Computed values

1. NaAuO [I4/mmm]: r²SCAN cell volume per atom 16.9 Å³/atom
2. In2ScLi3O6 [No. 12]: r²SCAN hole effective mass at 5° from [101] 1.1 mₑ, m*_h,b 2.4 mₑ, hole effective mass at 4° from [10−1] 3.0 mₑ
3. NpCrIn2O8 [No. 65]: r²SCAN magnetic moment 0.00 μB per atom
4. InZnCoZr [No. 216]: r²SCAN interband part of Im ε(ω) at a photon energy of 3 eV 18, interband part of Im ε(ω) at a photon energy of 5 eV 11
5. SrMg2Ag9 [R-3m]: r²SCAN electron occupation of the 4d subshell per silver atom 9.9, centre of gravity of the occupied Ag 4d states with respect to the Fermi energy -4.98 eV
6. CuCeSrSe4 [No. 11]: r2SCAN+rVV10 electronic density of states at the Fermi level N(E_F) 0.52 per eV per atom
7. SnGa3Au4Sr2 [No. 115]: r²SCAN mean net atomic charge of Sr from Bader analysis 1.45 e, mean net atomic charge of Au from Bader analysis -1.05 e, mean net atomic charge of Ga from Bader analysis 0.33 e, mean net atomic charge of Sn from Bader analysis 0.30 e
8. GaNb3C [No. 63]: r²SCAN C44 107 GPa, C55 124 GPa, C66 155 GPa
9. PbKRbF6 [No. 163]: r²SCAN computed bandgap 4.59 eV
10. Sn3Pd2Ti3 [No. 189]: r²SCAN cell volume per atom 18.3 Å³/atom
11. C12H20Cl2N2OPt [No. 2]: r2SCAN+rVV10 shifted to the HSE06 gap threshold energy for direct absorption of 1 per micrometer 4.27 eV, computed onset energy in excess of the band gap E_g 0.09 eV, threshold energy for direct absorption of 10 per micrometer 4.36 eV, coefficient of direct absorption for 589 nm light 0.00 per μm, ideal solar conversion efficiency of a 0.5 micron thick PV cell without phonon-assisted absorption 0.0 %
12. NaAlSeS [Cc]: r²SCAN m*_h,b 1.5 mₑ, effective mass of holes at 3° to the bc-plane normal 1.7 mₑ, m_h* (3° from c) 2.7 mₑ
13. VCoBiO5 [No. 2]: r2SCAN+U shifted to the HSE06 gap static refractive index n(0) 2.21, high-frequency dielectric constant 4.90, real part of the complex refractive index at 589 nm 2.31, zero-frequency electronic birefringence Δn(0) 0.053, birefringence (λ = 589 nm) 0.063, V_d 17
14. GaFeTb3S7 [No. 173]: r²SCAN in-plane (ab) hole effective mass 12 mₑ, hole effective mass along c 1.8 mₑ
15. silicon carbide [No. 156]: r²SCAN in-plane (ab) hole effective mass 0.78 mₑ, hole effective mass along c 1.6 mₑ; vs experiment: SiC (4H, P63mc): hole mass 0.66 m_e (in the basal plane, uppermost valence band, optically detected cyclotron resonance); SiC (6H, P63mc): hole mass 1.85 m_e (along c, 298 K)
16. NiZnRb2F6 [No. 225]: r2SCAN+U electron occupation of the 2p subshell per fluorine atom 5.8, band center ε_2p − E_VBM of occupied F states -2.61 eV